Within r²SCAN+rVV10, a surface Rh atom (bonded to 9 Rh, and to In of the adsorbate; level with the adsorbate-free surface's top heavy atom; one of 3 alike) beside reacted InCl3 (split into ClIn (on Rh) and 2 × Cl (on Rh)) on clean Rh(111) (at a coverage of 1.01/nm²) (remark: other products may be lower) is found to have a smallest bond length d(Rh–Rh) of 2.61 Å, a maximum Rh–Rh bond length of 2.74 Å and a substrate–adsorbate bond distance d(Rh–In) of 2.66 Å.